Crystal; Space group; Functional; Remark; Cell parameter a [Å]; Length of lattice vector c [Å]
LaPtIn3; I4mm; r²SCAN; doubtful: the k-mesh, or the interpolation on it, may be too coarse; 4.509; 12.21